Task: estimate the HSE06 at r2SCAN's lattice result for the Ca–C complex (Ca_Al–C_N) in 2H-aluminum nitride (charge state +4, C1 symmetry).
Answer: bond length C-N (at the defect) 1.164 Å

Task: estimate the r2SCAN+rVV10 result for a C atom (bonded to N and 3 C; one of 2 alike) of intact adsorbed W(NtBu)2(NMe2)2 on monoclinic HfO2(-111) hydroxylated to 2.3 bridged and 2.3 terminal OH groups/nm² (adsorbed at an areal density of 0.57/nm²) (remark: at best metastable, as a reacted form is lower).
Answer: bond length C-N 1.44 Å, bond length C-C 1.53 Å and height above the adsorbate-free surface's top heavy atom 2.7 Å

Task: estimate the r2SCAN+rVV10 result for a C atom (in C4H12NOSi; bonded to N and 3 C) of the adsorbed product of the step O-SiH2(NHtBu)* + OH → O-SiH(NHtBu)(OH)* + H (earlier: SiH2(NHtBu)2 binds at O-H and loses NHtBu as tBuNH2) on α-cristobalite SiO2(101) with 4.9 single silanols per nm² (coverage 0.61 per nm²) (remark: the product may have lower forms).
Answer: bond length C-N 1.49 Å, bond length C-C 1.53 Å and height above the adsorbate-free surface's top heavy atom 2.4 Å